Calculated properties

Crystal & Case & Method & Remark & Result \\
\hline
gaseous octafluorocyclobutane (C4F8) & C atom (bonded to 2 F and 2 C; one of 4 alike), isolated molecule & HSE06 ΔSCF on r2SCAN+rVV10 geometries & - & C 1s photoelectron peak position on a vacuum-referenced binding-energy scale calibrated with one experimental line 297.34 eV; C 1s binding energy shift relative to C bonded to 4 H in gas-phase CH$_{4}$ 6.50 eV \\
α-cristobalite SiO2(101) with 4.9 single silanols per nm² & C atom (in C4H11N2, which has no bond to the surface; bonded to 3 H and C) of reacted N,N'-dimethylacetamidine (turned into C4H11N2 (with H from the slab, with no bond to the surface)), coverage 0.61 per nm² & HSE06 ΔSCF on r2SCAN+rVV10 geometries & its lab check passed, but had no case like this; other products may be lower & C 1s XPS binding energy referred to the vacuum level of the surface before adsorption and calibrated to a single measured peak 291.71 eV \\
hydroxylated monoclinic HfO$_{2}$($\bar{1}$11) surface (2.3 terminal OH/nm², 2.3 bridging OH/nm²) & C atom (bonded to 3 H and Si; one of 3 alike) of intact adsorbed trimethyl(pyrrolidino)silane, coverage 0.76 per nm² & PBEsol ΔSCF on r2SCAN+rVV10 geometries & its lab check passed, but had no case like this & C 1s XPS binding energy referred to the vacuum level of the surface before adsorption and calibrated to a single measured peak 289.24 eV \\
a-Al$_{2}$O$_{3}$ (7.2 OH/nm²) & C atom (in C3H7Cl2Si; bonded to 2 H and 2 C) of reacted Si(nPr)Cl3 (split into C3H7Cl2Si (on O) and Cl (with no bond to the surface)), coverage 0.90 per nm² & r2SCAN ΔSCF on r2SCAN+rVV10 geometries & its lab check passed, but had no case like this; one small patch, and a learned potential made the glass; the surface is metastable, as it has a lower form; other products may be lower & C 1s XPS binding energy referred to the vacuum level of the surface before adsorption and calibrated to a single measured peak 290.06 eV \\
O(2×2)/Ru(0001) surface with hcp-site O at 1/4 ML coverage & C atom (in C3H9Si; bonded to 3 H and Si; one of 3 alike) of reacted SiHMe3 (split into C3H9Si (on O) and H (on Ru)), coverage 0.99 per nm² & RPBE ΔSCF on r2SCAN+rVV10 geometries & its lab check passed, but had no case like this; other products may be lower; the hole is probably overscreened in this small cell & E$_{B}$(C 1s) (E$_{F}$ = 0, calibrated to one experimental line) 284.23 eV \\
clean NiSi(010) slab (Miller indices referred to the Pnma cell with b shortest) & C atom (bonded to 3 H and Si; one of 3 alike) of intact adsorbed SiMe3(NMe2), coverage 0.89 per nm² & PBEsol ΔSCF on r2SCAN+rVV10 geometries & its lab check passed, but had no case like this; the thin slab distorts; the surface is metastable, as it has a lower form & E$_{B}$(C 1s) (E$_{F}$ = 0, calibrated to one experimental line) 284.47 eV \\
bare TiN(100) & C atom (bonded to H, O and C, and to Ti of the surface) of intact adsorbed butanal, coverage 0.86 per nm² & RPBE ΔSCF on r2SCAN+rVV10 geometries & its lab check passed, but had no case like this & E$_{B}$(C 1s) (E$_{F}$ = 0, calibrated to one experimental line) 284.49 eV \\
adsorbate-free Rh (111) facet & C atom (in C6H5CoO; bonded to H, 2 C and Co; one of 5 alike) of the adsorbed product of the step CoCp(CO)2 → Co(C5H5)(CO)* + CO*, coverage 1.01 per nm² & PBEsol ΔSCF on r2SCAN+rVV10 geometries & its lab check passed, but had no case like this; the product may have lower forms; a charge-transfer final state, so the main line may lie higher & E$_{B}$(C 1s) (E$_{F}$ = 0, calibrated to one experimental line) 284.31 eV \\
0.5 ML O(3-fold hollow)/Mo(110)-(2×1) & C atom (bonded to 3 H and N; one of 8 alike) of intact adsorbed Hf(NMe2)4, coverage 0.89 per nm² & r2SCAN ΔSCF on r2SCAN+rVV10 geometries & its lab check passed, but had no case like this; partly dissociated, with a bond stretched by over 18%; at best metastable, as a reacted form is lower; the hole is probably overscreened in this small cell; a charge-transfer final state, so the main line may lie higher & E$_{B}$(C 1s) (E$_{F}$ = 0, calibrated to one experimental line) 286.19 eV \\
gaseous (diisopropylamino)silane (SiH3(NiPr2)) & C atom (bonded to 3 H and C; one of 4 alike), isolated molecule & RPBE ΔSCF on r2SCAN+rVV10 geometries & - & C 1s photoelectron peak position on a vacuum-referenced binding-energy scale calibrated with one experimental line 290.28 eV; C 1s binding energy shift relative to C bonded to 4 H in gas-phase CH$_{4}$ -0.56 eV \\
gaseous diethyltellurium (TeEt2) & C atom (bonded to 2 H, C and Te; one of 2 alike), isolated molecule & HSE06 ΔSCF on r2SCAN+rVV10 geometries & its lab check passed, but lacked some of these elements & C 1s photoelectron peak position on a vacuum-referenced binding-energy scale calibrated with one experimental line 290.53 eV; C 1s binding energy shift relative to C bonded to 4 H in gas-phase CH$_{4}$ -0.31 eV \\
gaseous pentamethylcyclopentadiene (C5Me5H) & C atom (bonded to H and 3 C), isolated molecule & PBEsol ΔSCF on r2SCAN+rVV10 geometries & - & C 1s photoelectron peak position on a vacuum-referenced binding-energy scale calibrated with one experimental line 290.31 eV; C 1s binding energy shift relative to C bonded to 4 H in gas-phase CH$_{4}$ -0.53 eV \\
clean NiAl(110) surface & C atom (bonded to 3 H and C; one of 3 alike) of intact adsorbed AlEt3, coverage 1.08 per nm² & RPBE ΔSCF on r2SCAN+rVV10 geometries & its lab check passed, but had no case like this; the hole is probably overscreened in this small cell; a charge-transfer final state, so the main line may lie higher & E$_{B}$(C 1s) (E$_{F}$ = 0, calibrated to one experimental line) 284.52 eV \\
gaseous bis(tert-butylimido)bis(dimethylamido)molybdenum (Mo(NtBu)2(NMe2)2) & C atom (bonded to 3 H and N; one of 4 alike), isolated molecule & RPBE ΔSCF on r2SCAN+rVV10 geometries & its lab check passed, but lacked some of these elements & C 1s photoelectron peak position on a vacuum-referenced binding-energy scale calibrated with one experimental line 290.67 eV; C 1s binding energy shift relative to C bonded to 4 H in gas-phase CH$_{4}$ -0.17 eV \\
β-Si$_{3}$N$_{4}$ (0001) with surface densities of 6.0 nm⁻² for NH$_{2}$ and 6.0 nm⁻² for NH & C atom (in C8H11O2Si; bonded to H and 2 C; one of 5 alike) of the adsorbed product of the step N-H* + SiPh(OMe)3 → N-SiPh(OMe)2* + MeOH, coverage 0.67 per nm² & PBEsol ΔSCF on r2SCAN+rVV10 geometries & its lab check passed, but had no case like this; the product may have lower forms & C 1s XPS binding energy referred to the vacuum level of the surface before adsorption and calibrated to a single measured peak 289.03 eV \\
gaseous tris(acetylacetonato)cobalt (Co(acac)3) & C atom (bonded to O and 2 C; one of 6 alike), isolated molecule & r2SCAN ΔSCF on r2SCAN+rVV10 geometries & - & C 1s photoelectron peak position on a vacuum-referenced binding-energy scale calibrated with one experimental line 291.74 eV; C 1s binding energy shift relative to C bonded to 4 H in gas-phase CH$_{4}$ 0.90 eV; initial-state C 1s chemical shift referenced to C bonded to 4 H atoms in the free CH$_{4}$ molecule 2.62 eV; core-hole screening part of the C 1s CLS relative to C coordinated to 4 H in an isolated CH$_{4}$ molecule -1.72 eV \\
bare CoSi2(111), ending in a Si-Co-Si trilayer & C atom (bonded to 3 H and C; one of 4 alike) of intact adsorbed Hf(NEtMe)4, coverage 0.91 per nm² & r2SCAN ΔSCF on r2SCAN+rVV10 geometries & its lab check passed, but had no case like this; the hole is probably overscreened in this small cell & E$_{B}$(C 1s) (E$_{F}$ = 0, calibrated to one experimental line) 285.41 eV \\
($\bar{1}$11)-oriented monoclinic ZrO$_{2}$ after surface hydroxylation (4.5 × 10¹⁴ OH/cm² in bridging sites) & C atom (in C9H17N2O3Zr; bonded to H, 2 C and Zr; C-C 1.41 to 1.52 Å, C-Zr 2.50 Å; one of 2 alike) of the adsorbed product of the step O-Zr(C5H5)(NMe2)2* + O3 → O-Zr(NMe2)2(C5H5O3)* (earlier: ZrCp(NMe2)3 binds at O-H and loses NMe2 as HNMe2), coverage 0.75 per nm² & r2SCAN ΔSCF on r2SCAN+rVV10 geometries & its lab check passed, but had no case like this; the product may have lower forms & C 1s XPS binding energy referred to the vacuum level of the surface before adsorption and calibrated to a single measured peak 288.46 eV \\
AlN(0001) with three NH$_{2}$ and one NH$_{3}$ per four outermost Al atoms, one on each & C atom (in CHF2; bonded to H and 2 F, and to N of the surface) of reacted CF2 (turned into CHF2 (with H from the slab, on N)), coverage 1.00 per nm² & r2SCAN ΔSCF on r2SCAN+rVV10 geometries & its lab check passed, but had no case like this; the slab has an unscreened polarization field; the slab's own field lowers the top's lines by roughly 0.55 eV against the substrate's; other products may be lower & C 1s XPS binding energy referred to the vacuum level of the surface before adsorption and calibrated to a single measured peak 293.76 eV \\
gaseous methoxo(methyl)bis(methylcyclopentadienyl)hafnium (Hf(MeCp)2Me(OMe)) & C atom (bonded to H, 2 C and Hf; C-C 1.41 to 1.42 Å, C-Hf 2.53 Å; one of 4 alike), isolated molecule & HSE06 ΔSCF on r2SCAN+rVV10 geometries & its lab check passed, but lacked some of these elements & C 1s photoelectron peak position on a vacuum-referenced binding-energy scale calibrated with one experimental line 289.88 eV; C 1s binding energy shift relative to C bonded to 4 H in gas-phase CH$_{4}$ -0.96 eV \\
clean RuAl(110) surface & C atom (bonded to 3 H and C; C-C 1.53 Å; one of 2 alike) of intact adsorbed GaEt3, coverage 1.00 per nm² & RPBE ΔSCF on r2SCAN+rVV10 geometries & its lab check passed, but had no case like this; partly dissociated, with a bond stretched by over 18%; at best metastable, as a reacted form is lower & E$_{B}$(C 1s) (E$_{F}$ = 0, calibrated to one experimental line) 284.59 eV \\
anatase TiO$_{2}$(001) hydroxylated to 4.7 terminal OH groups/nm² & C atom (in C11H24HfN3; bonded to H, 2 C and Hf; one of 5 alike) of reacted HfCp(NMe2)3 (turned into C11H24HfN3 (with H from the slab, on O)), coverage 0.78 per nm² & HSE06 ΔSCF on r2SCAN+rVV10 geometries & its lab check passed, but had no case like this; the real surface's full reconstruction is left out; other products may be lower & C 1s XPS binding energy referred to the vacuum level of the surface before adsorption and calibrated to a single measured peak 289.88 eV \\
gaseous (diethylamino)silane (SiH3(NEt2)) & C atom (bonded to 2 H, N and C; one of 2 alike), isolated molecule & PBEsol ΔSCF on r2SCAN+rVV10 geometries & - & C 1s photoelectron peak position on a vacuum-referenced binding-energy scale calibrated with one experimental line 291.40 eV; C 1s binding energy shift relative to C bonded to 4 H in gas-phase CH$_{4}$ 0.56 eV \\
gaseous trifluoroacetylacetone (enol) (Htfac) & C atom (bonded to H and 2 C), isolated molecule & PBEsol ΔSCF on r2SCAN+rVV10 geometries & - & C 1s photoelectron peak position on a vacuum-referenced binding-energy scale calibrated with one experimental line 290.99 eV; C 1s binding energy shift relative to C bonded to 4 H in gas-phase CH$_{4}$ 0.15 eV \\